{"compound": "HfZr3Se6Te2", "space_group": "Cm", "system": "Br substituting for Se (site 4 of 6), 1 in 24", "method": "r2SCAN+D3(BJ)", "substitution energy [eV]": -0.08}